Simulation summary

We ran HSE06 on a Ga vacancy decorated with 2 H near the a-Al2O3/a-InGaZnO4 heterointerface (a-InGaZnO4 side of interface 1, d = 2.2 Å) (remark: one site in one model; a metastable level; includes a wider rearrangement of the stack; this method missed its lab check) and found that its (+3/+2) charge transition level above the a-InGaZnO4 VBM is 1.20 eV.
We ran HISS on substitutional carbon (C_O) near the interface in an amorphous SiO2-on-InGaZnO4 stack, both layers amorphous (a-InGaZnO4 side of interface 1, d = 5.4 Å) (remark: one site in one model; one charge is only metastable; the glass itself may hold the carrier; includes a wider rearrangement of the stack; an unsure charge correction; its depth differs with its charge; the same calculation in HSE06 missed its lab check) and found that its (+4/+3) charge transition level above the a-InGaZnO4 VBM is 4.34 eV.
We ran TASK on substitutional zinc (Zn_Hf) near the interface in an amorphous HfO2-on-InGaZnO4 stack, both layers amorphous (z = 0.5 Å into a-HfO2 (z = 0 at interface 2), bonding neighbors: 8 O) (remark: one site in one model; a metastable level in HSE06; the glass itself may hold the carrier; involves a charge at which the stack's own anions bond to each other; not converged with the cell's size; the same calculation in HSE06 missed its lab check) and found that its (0/-1) charge transition level above the a-InGaZnO4 VBM is 0.83 eV.